Computed values

Compound, Symmetry, Case, Functional, Remark, Result
amorphous indium zinc oxide with an atomic In:Zn ratio of 1:2, -, "Zn atom (bonded to 4 O; 3.97 Å from the defect) at an O vacancy (charge 0; the missing O was bonded to 2 In and 2 Zn; nearest metals Zn at 1.5 Å, Zn at 1.6 Å, In at 2.3 Å, In at 2.6 Å and Zn at 2.9 Å)", r²SCAN, not checked against measurements; a learned potential made the glass; with the core hole its sign may differ, initial-state Zn 1s core-level shift (CLS) from the mean Zn binding energy in the defect-free film 0.09 eV; initial-state Zn 1s core-level shift (CLS) from the same atom's binding energy in the pristine structure -0.01 eV
α-quartz SiO2, "P3221, #154", "K_i-Ge_Si pair, charge 0, spin 1/2, about C1 symmetry", r2SCAN on HSE06 geometries, this charge is never the stable one, N↑ − N↓ summed over all Ge atoms 0.49 electrons; N↑ − N↓ summed over all K atoms 0.00 electrons; N↑ − N↓ summed over all O atoms 0.49 electrons; N↑ − N↓ summed over all Si atoms 0.01 electrons
"ZrO2, tetragonal, S.G. P42/nmc, cation sites 12.5% La and 6.25% Mo", -, "stress-free, one quasi-random Zr26La4Mo2O64 cell", r2SCAN+rVV10, "the tetragonal cell is distorted, and is tetragonal only on average", CN_eff(La) 7.7; average first-shell bond length of La 2.422 Å; CN_eff(Zr) 6.5; average first-shell bond length of Zr 2.152 Å; CN_eff(Mo) 4.4; average first-shell bond length of Mo 1.826 Å
bare monoclinic ZrO2(001) slab, -, "etch step (*Cl)3(*O)(*OH)ZrCl → the surface without it + ZrCl4(g) (ZrCl4 leaving; once the site has reacted with 4 HCl), 1.07 nm² cell", RPBE//r2SCAN+rVV10, "not checked against measurements; the surface is metastable, as it has a lower form", energy of reaction to form the isolated products 0.29 eV